Crystal  Space group  Case  Theory  Remark  Result  experimental value
Ni2TiO4  Fd-3m  (100) surface  r2SCAN+U  -  ionization potential (IP) 6.88 eV  -
Pt$_{15}$SiB$_{16}$  Cm  -  r2SCAN meta-GGA  -  shear modulus G 61 GPa; Young's modulus E 164 GPa  -
Al$_{7}$SbC$_{32}$N$_{16}$H$_{32}$Br$_{24}$  C2  -  r2SCAN+D4  -  calculated density 2.71 g/cc; decomposition energy (negative if stable) 208 meV per atom  -
copper metaborate CuB₂O₄  -  -  r2SCAN meta-GGA  -  energy required to liberate one O$_{2}$ molecule 3.85 eV per molecule; relative mass loss Δm/m$_{0}$ for the first O$_{2}$ release step 10.7 %  -
Ga$_{3}$AlN$_{4}$  Cm  -  DD-RSH-CAM with spin-orbit coupling  -  theoretical bandgap difference (lowest direct − fundamental, DD-RSH-CAM) 0.00 eV  -
M-fergusonite lutetium orthoniobate  -  -  HSE06 hybrid DFT  -  static ε$_{r}$ 20.0  static permittivity = 17.4 (ceramic, microwave frequency (GHz))
Pd$_{8}$Ga$_{2}$P  C2/m  -  r2SCAN meta-GGA  -  calculated density 10.39 g/cc; decomposition energy (negative if stable) 24 meV per atom; cohesive energy 4.34 eV per atom; DOS at the Fermi level 0.30 per eV per atom  -
Nb$_{3}$VTe$_{8}$  P$\bar{6}$m2  double counting: fixed, kelvin: 600  r2SCAN+DMFT at 600 K with a fixed double counting  -  magnetic-ion PDOS normalized to the total DOS at the poorer DMFT gap edge (0 when the gap is absent or determined by a wide band) 0.00 %  -
Na$_{3}$Ca$_{3}$AlSb$_{4}$  P6$_{3}$mc  (21$\bar{3}$1) surface  r2SCAN+rVV10  -  specific surface energy 0.64 J m-2  -
CaPbTe$_{2}$  P4/mmm  -  r2SCAN meta-GGA  -  electron density-of-states effective mass 0.36 mₑ; m*$_{DOS}$,h 0.29 mₑ; average effective mass of holes with the r²SCAN functional 0.17 mₑ; minimum CB to CB+1 separation ΔE$_{min}$ around the CBM 0.08 eV; m*$_{e}$ along the lightest axis 0.13 mₑ; m*$_{e}$ along the heaviest axis 0.65 mₑ  -
Fe$_{2}$CoAl  Immm  -  r2SCAN meta-GGA  -  Wulff shape elongation 1; flatness of the equilibrium crystal shape 1.01; fractional area of the dominant set of symmetry-equivalent faces on the Wulff polyhedron 41 %; mean specific surface energy of the Wulff polyhedron 2.352 J m-2; formation energy of a 5-nanometer particle -0.022 eV per atom; equilibrium morphology sphericity 0.96  -
In$_{24}$Al$_{7}$BN$_{32}$  P1  (001) surface  r2SCAN meta-GGA  -  specific surface energy 1.51 J m-2  -
murdochite-type Ni6MnO8  Fm-3m  (100) surface  HSE06, as a correction to r2SCAN+U  -  depth of the HSE06 conduction band minimum below the vacuum level 3.02 eV; E$_{vac}$ − E$_{VBM}$ (HSE06) 6.43 eV  -
CuZn$_{2}$AlS$_{4}$  I$\bar{4}$2m  -  HSE06 hybrid DFT  -  formation energy per atom -0.98 eV per atom  -
Ba$_{3}$Ag$_{4}$Cd$_{4}$  Immm  -  r2SCAN meta-GGA  -  calculated density 6.93 g/cc; decomposition energy (negative if stable) 17 meV per atom; cohesive energy 2.28 eV per atom; DOS at the Fermi level 0.51 per eV per atom  -
CdGa$_{2}$Se$_{2}$  R$\bar{3}$m  -  rev-vdW-DF2  -  mean atomic volume 27.3 Å^3/atom  -
KHo$_{2}$CuSe$_{4}$  Cmcm  -  the free ion's multiplets  -  free-ion μ$_{eff}$ of the f ion at 300 K 10.5 μ_B  -
rhodium monogermanide  Pnma  (011) surface  r2SCAN meta-GGA  on (011), with the saddle 0.02 eV below the gas  activation barrier E$_{a}$ for dissociative adsorption of H$_{2}$(g) calculated with the r2SCAN functional 0 eV  -
Ra$_{8}$Ga$_{8}$O$_{19}$  C2/m  -  HSE06 hybrid DFT  -  theoretical E$_{g}$ (direct) 2.65 eV; theoretical band gap with SOC 2.38 eV; calculated density 7.61 g/cc; decomposition energy (negative if stable) 169 meV per atom  -
Rh$_{2}$AgZn$_{3}$  Cmmm  -  r2SCAN+rVV10  -  calculated density 10.29 g/cc; decomposition energy (negative if stable) -1 meV per atom; cohesive energy 3.68 eV per atom; DOS at the Fermi level 0.14 per eV per atom  -
MgV$_{3}$O$_{6}$  C2/m  -  r2SCAN meta-GGA  -  formation energy per atom -2.61 eV per atom  -
TaNiGe  Pnma  (210) surface  r2SCAN meta-GGA  -  energy of hydrogen adsorption with the regularized-restored SCAN (r²SCAN) functional -0.85 eV; energy of nitrogen adsorption with the regularized-restored SCAN (r²SCAN) functional -1.07 eV; E$_{ads}$(H) − E$_{ads}$(N) (r2SCAN) 0.22 eV  -
ZnBe2S3  Cc  (010) surface  r2SCAN meta-GGA  -  specific surface energy 0.63 J m-2  -
HfZr4TiSi4  P4/m  (001) surface  the study of adsorption in HSE06 (starting from r2SCAN's structures)  -  E$_{ads}$ of OH (HSE06) -2.534 eV  -